1. K3ReS4 (Cmc21): r2SCAN+rVV10 abs(m<sub>spin</sub>) on Re (SOC) 0.84 Bohr magnetons